DFT results

With r²SCAN, we obtain for ZnAlBS4 (I-4) an elastic modulus c11 of 104 GPa, an elastic modulus c12 of 36.4 GPa, an elastic modulus c13 of 60.4 GPa, an elastic modulus c33 of 98.2 GPa, an elastic modulus c44 of 54.8 GPa and an elastic modulus c66 of 40.5 GPa.